The band of the Hf-O stretch of OH bonded to Hf (mixed with the Hf-O stretch of O bonded to two Hf; skeletal bend at Hf bonded to five O; one mode per cell) at the reacting site after the step Hf-O-H* + HfCl4 → Hf-O-HfCl3* + HCl (earlier: HfCl4 binds at O-H and loses Cl as HCl, then H2O replaces the grafted group's Cl with OH, releasing HCl (three times)) on α-cristobalite SiO2(101) surface with 4.9 single silanol groups per nm² (cell area 1.6 nm²) was studied in PBEsol (remark: not checked against measurements; the product may have lower forms; rough, from few k-points), where its IR intensity per cell summed over both in-plane directions equals 330 km/mol.